Computed values

Y–V_O pair (threefold O site) in polar-phase HfO2 for Δμ(O) = −2 eV was studied in VASP (PBEsol, Makov-Payne), where its thermal trap depth of the first electron equals 1.61 eV, its relaxation energy E_rel of the first electron equals 1.01 eV, its optical ionization energy of the first trapped electron equals 2.62 eV and its E_b equals 0.913 eV.
vacancy (CN = 4 site) neighboring Ti and Mg (Y2O3 host, Δμ(O) = −4 eV) was studied in HSE, where its thermal trap depth of the first electron equals 2.21 eV, its defect correlation energy U equals 0.495 eV and its E_b equals 2.01 eV.